## Sc-doped polar orthorhombic Hf0.75Zr0.25O2 (Pca2₁) with Sc on 12.5% of cation sites and charge-compensating vacancies on 3.12% of O sites, zero stress, single Hf21Zr7Sc4O62 SQS, homogeneous polarization switching via Pbcm, O ions crossing the cation planes
r2SCAN+rVV10 results
volume per cation site at the transition state: 32.84 Å^3
computed VBM–CBM gap (at the transition state): 3.58 eV

## 4H-SiC (space group P63mc), C on Si's site next to P on Si's site, on the quasi-cubic site of Si and the quasi-cubic site of Si, net spin 1 μB at charge 0 and 0 μB at charge -1
HSE06 results
remark: one charge is never the lowest (negative U); from an extrapolated curve; such barriers missed their lab check, and real ones can be far lower
classical barrier to hole trapping by the defect in charge state -1, from configuration-coordinate curves: 1.23 eV